Calculated properties

TiNbC2 (R-3m, rhombohedral)
functional: DFT (PBE)
density of states within about 0.2 eV of the Fermi level: 0.314 states/eV per atom
mean Fermi velocity: 6.173 10⁵ m/s